According to MACE-MPA-0 (machine-learned potential), Nb$_{2}$Li$_{2}$Se$_{3}$S in P3m1, #156 has a G$_{Hill}$ of 46.16 GPa, a Young's modulus (Voigt–Reuss–Hill average) of 113.1 GPa, an elastic constant C$_{11}$ of 166.1 GPa, an elastic constant C$_{12}$ of 51.39 GPa, an elastic constant C$_{13}$ of 29.36 GPa and an elastic constant C$_{33}$ of 95.05 GPa.

At the SG4 level, ZrIn$_{3}$Y$_{3}$Te$_{8}$ in R$\bar{3}$m, #166 shows a G$_{Hill}$ of 22.60 GPa, a Young's modulus (Voigt–Reuss–Hill average) of 53.41 GPa, an elastic constant C$_{11}$ of 57.29 GPa, an elastic constant C$_{12}$ of 11.44 GPa and an elastic constant C$_{13}$ of 15.65 GPa.

At the PET-MAD-S 1.6 (machine-learned potential) level, HfMoSi4 in P4/mmm shows a G$_{Hill}$ of 111.3 GPa, a Young's modulus (Voigt–Reuss–Hill average) of 268.7 GPa, an elastic constant C$_{11}$ of 247.7 GPa, an elastic constant C$_{12}$ of 124.0 GPa, an elastic constant C$_{13}$ of 80.75 GPa and an elastic constant C$_{33}$ of 309.1 GPa.

According to DFT (r2SCAN), chalcopyrite MgSnAs2 in I-42d has a G$_{Hill}$ of 25.22 GPa, a Young's modulus (Voigt–Reuss–Hill average) of 65.44 GPa, an elastic constant C$_{11}$ of 75.64 GPa, an elastic constant C$_{12}$ of 42.19 GPa, an elastic constant C$_{13}$ of 43.69 GPa and an elastic constant C$_{33}$ of 73.97 GPa.